DFT results

r2SCAN meta-GGA gives molybdenum at the coincidence-lattice interface of rhodium (111) with the tantalum-terminated (0001) face of WC-type TaN (interfacial solute density of one atom per 1.00 nm², 16:13 surface cells in coincidence at 13.9°, TaN side strained by 1.5% and 1.5%) (remark: not checked against measurements; an idealized interface, with no sites tried inside the TaN; the host has moments that may be an artifact; the conductor would break within itself first) a ΔE_seg (free surface) for a solute moving from a bulk Rh substitutional site onto the Rh fracture surface, negative if bound of -0.29 eV.